(001) ScSnTe surface (#129) by r²SCAN → surface energy per unit area 0.38 J m-2
(221) barium diiodide surface (#205) by r²SCAN (remark: perhaps lowered by a distortion) → surface energy per unit area 0.18 J m-2
Cu2Be13Te14 (Pm), (101) surface by r²SCAN (remark: may be polar) → surface energy per unit area 0.44 J m-2
(10-11) N4P2Zn surface (#148) by r²SCAN → surface energy per unit area 2.14 J m-2
(0001) HfO3Sn surface (#148) by r²SCAN → surface energy per unit area 0.03 J m-2
(0001) Sn4Tl surface (#166) by r²SCAN → surface energy per unit area 0.29 J m-2
(101) Al10Li5N20Nb3V2 surface (#4) by r²SCAN → surface energy per unit area 1.73 J m-2
Si3B4O12 (C2), (201) surface by r²SCAN+rVV10 → surface energy per unit area 0.64 J m-2